[RPBE//r2SCAN+rVV10] β-PbF2(111) surface, reaction Pb* + F* + Ga(NMe2)3(g) → Pb(NMe2)* + GaF(NMe2)2(g) at a top Pb atom (originally bonded to 7 F), 1.35 nm² surface cell (remark: not checked against measurements; may include a rearrangement of the surface): reaction energy for uptake of the ligand = 1.43 eV
[ωB97M-V//r2SCAN+rVV10] fluorinated monoclinic ZrO2(-111), with 18.0 F per nm², reaction Zr(C2H5)* + F* + C2H6(g) → Zr(C2H5)2* + HF(g) at a top Zr atom (originally bonded to 6 F; already out on the surface, 6.4 Å from its lattice site), in a rebuilt form of the surface, 1.33 nm² cell (remark: not checked against measurements; includes a rearrangement of the surface; the surface has many rebuilt forms, and lower ones may exist; the surface is metastable, as it has a lower form): reaction energy for uptake of the ligand = 2.59 eV
[HSE06-D3(BJ)//r2SCAN+rVV10] SnF4(001), reaction Sn(dmae)* + F* + Hdmae(g) → Sn(dmae)2* + HF(g) (dmae = 2-dimethylaminoethoxide) at a top Sn atom (originally bonded to 6 F), 1.65 nm² cell (remark: not checked against measurements): reaction energy for uptake of the ligand = 0.00 eV
[r2SCAN+rVV10] five-coordinate site of CrF3(01-12), reaction Cr(NMe2)* + F* + HNMe2(g) → Cr(NMe2)2* + HF(g) at a top Cr atom (originally bonded to 5 F), 1.27 nm² surface cell (remark: not checked against measurements; a ligand is more a radical than an anion; a state may be metastable; another spin state is close in energy; electrons also move or pair; includes a change of distant moments; its electronic state is in doubt): reaction energy for uptake of the ligand = 1.03 eV
[r2SCAN+rVV10] α-PdCl2(110), reaction Pd* + Cl* + C2H6(g) → Pd(C2H5)* + HCl(g) at a top Pd atom (originally bonded to 4 Cl), 1.55 nm² surface cell (remark: not checked against measurements): reaction energy for uptake of the ligand = 1.63 eV
[HSE06-D3(BJ)//r2SCAN+rVV10] GaF3(01-12) at its fivefold site, reaction Ga* + F* + H2O(g) → Ga(OH)* + HF(g) at a top Ga atom (originally bonded to 5 F), 2.01 nm² cell (remark: not checked against measurements): reaction energy for uptake of the ligand = -0.33 eV
[ωB97M-V//r2SCAN+rVV10] α-Al2O3(0001) slab with a fluorinated surface holding 10.2 F per nm², reaction Al(OH)2* + F* + H2O(g) → Al(OH)3* + HF(g) at a top Al atom (originally bonded to 3 F and 3 O), after surface restructuring, in a cell of 1.37 nm² (remark: not checked against measurements; a state may be metastable; the surface has many rebuilt forms, and lower ones may exist): reaction energy for uptake of the ligand = -0.07 eV
[RPBE//r2SCAN+rVV10] fluorine-terminated rutile SnO2(110) at 9.3 F nm⁻², reaction Sn(acnac)* + F* + Hacnac(g) → Sn(acnac)2* + HF(g) (acnac = 4-iminopent-2-en-2-olate) at a top Sn atom (originally bonded to 5 O and 1 F), 1.29 nm² surface cell (remark: not checked against measurements; a state may be metastable; crowded by its periodic images; sensitive to the slab's thickness): reaction energy for uptake of the ligand = 1.00 eV
[r2SCAN+rVV10] fluorinated MgO(111), with 13.1 F per nm², reaction Mg* + F* + Al(CH3)3(g) → Mg(CH3)* + AlF(CH3)2(g) at a top Mg atom (originally bonded to 3 O and 3 F), 1.22 nm² surface cell (remark: not checked against measurements): reaction energy for uptake of the ligand = 1.01 eV
[HSE06-D3(BJ)//r2SCAN+rVV10] fluorine-terminated bixbyite-type In2O3(111) with a F surface density of 3.4 nm⁻², reaction In(dmae)* + F* + Hdmae(g) → In(dmae)2* + HF(g) (dmae = 2-dimethylaminoethoxide) at a top In atom (originally bonded to 3 O and 3 F), 1.78 nm² surface cell (remark: not checked against measurements; a state may be metastable; crowded by its periodic images): reaction energy for uptake of the ligand = -0.28 eV